DFT results

Within PET-OMat-S (machine-learned potential), Ca₂Hf₂S₃O₃ [Fmm2] is found to have a lowest optical phonon at the zone centre (negative if imaginary) of -91.25 cm⁻¹. Within PET-OMat-S (machine-learned potential), Sc₅Ni₄Ga [P4/mmm] is found to have a lowest optical phonon at the zone centre (negative if imaginary) of 58.13 cm⁻¹. Within HSE06, NiCu₂Al₄ [Cmmm] is found to have a lowest optical phonon at the zone centre (negative if imaginary) of 103.4 cm⁻¹. Within PBEsol, CsLiOsO₄ [I4̄] is found to have a lowest optical phonon at the zone centre (negative if imaginary) of 65.53 cm⁻¹. Within CHGNet 0.3.0 (machine-learned potential), YPt₂Ge₂ [P4/nmm] (under 9 GPa) is found to have a lowest optical phonon at the zone centre (negative if imaginary) of 25.24 cm⁻¹. RhAl3 [P63/mmc] was studied in PBEsol, where its lowest optical phonon at the zone centre (negative if imaginary) equals 87.81 cm⁻¹. Within PBEsol, Cr₅Fe [Cmmm] is found to have a lowest optical phonon at the zone centre (negative if imaginary) of 129.3 cm⁻¹. Ba₂Si₃O₈ (dibarium trisilicate) [P2₁] (+0.75% equibiaxial strain in (001)) was studied in r2SCAN+D3(BJ)-ATM, where its lowest optical phonon at the zone centre (negative if imaginary) equals 50.74 cm⁻¹.